DFT results

formula & system & method & remark & result \\
\hline
reactant adduct in the vapor-phase ligand-exchange step Nb(CH$_3$)F$_4$ + Al(CH$_3$)$_3$ → Nb(CH$_3$)$_2$F$_3$ + Al(CH$_3$)$_2$F & singlet state & ωB97X-D3(BJ) & - & S − ΣS(free reactants) at 298 K, 1 bar -162.9 J/(mol K); Hirshfeld charge of the first reactant fragment 0.24 e \\
rutile SnO$_2$ & Re-on-Sn substitution, most stable configuration of each charge state & DD-r2SCAN & not checked against measurements & relaxation volume of the defect with charge 0 -1.6 Å³ \\